DFT results

zinc-blende GeSi (F-43m), Se on Ge's site, ordered model, charge +2
functional: HSE06 hybrid DFT
remark: from a small supercell, whose images affect the defect strongly
Se self-force constant (same in all directions): 7.7 eV/Å²

cubic diamond (C), substitutional selenium, defect charge of +2
functional: HSE06 hybrid DFT
remark: from a small supercell, whose images affect the defect strongly
Se self-force constant (same in all directions): 55.0 eV/Å²